Calculated properties

We ran LDA on InCu2Sn3 (No. 187) (using the Ag3Cu2In cell parameters) and found that its mean density of states in a window of roughly ±0.2 eV centred on E_F is 0.363 states/eV per atom.
When Al2Co3 (No. 166) is calculated with r2SCAN, the volume per atom is 12.8 Å3/atom.